Computed values

We ran learned potential, on a structure that it relaxed and DFT didn't on the (130) face of YPdCu (space group Cmcm, No. 63) and found that its adsorption energy of C by a learned potential, on a structure that it relaxed and DFT didn't is 2.915 eV, its adsorption energy of CH3 by a learned potential, on a structure that it relaxed and DFT didn't is 0.41 eV and its adsorption energy of C less that of CH3 by a learned potential, on a structure that it relaxed and DFT didn't is 2.51 eV.
When the (001) face of Mn$_{5}$Fe$_{5}$Ga$_{2}$ (space group C2/m, No. 12) is calculated with learned potential, on a structure that it relaxed and DFT didn't, the adsorption energy of C by a learned potential, on a structure that it relaxed and DFT didn't is 1.09 eV, the adsorption energy of O by a learned potential, on a structure that it relaxed and DFT didn't is -1.29 eV and the adsorption energy of C less that of O by a learned potential, on a structure that it relaxed and DFT didn't is 2.38 eV.